Simulation summary

Ca7H12Br2 (space group P-6) by HSE06 => calculated band gap 4.66 eV
Hg2TlBr (space group Cmcm) by HSE06 => calculated band gap 0.00 eV
HfNiSi (space group F-43m) by HSE06 => calculated band gap 0.89 eV
AlSn4Se6 (space group P1) by HSE06 => calculated band gap 0.80 eV
FrTl3Br8 (space group P-3m1) by HSE06 => calculated band gap 2.30 eV
Ba3P6O6N8 (space group P-3) by GW (G0W0@r2SCAN) => calculated band gap 6.98 eV
K3PaV2S6 (space group C2/m) by r2SCAN => calculated band gap 1.12 eV
Rb2Tl2SnBr6 (space group C2/m) by r2SCAN+rVV10 => calculated band gap 2.76 eV
Cs3Nd2ErS6 (space group C2/m) by r2SCAN+rVV10 (remark: 4f levels left out) => calculated band gap 2.40 eV
CsGdCoO3 (space group Cmcm) by HSE06 => calculated band gap 2.54 eV
LaMn2GeC (space group Cmcm) by r2SCAN => calculated band gap 0.00 eV
Rb2IrBr2F4 (space group I4/mmm) by HSE06 => calculated band gap 1.92 eV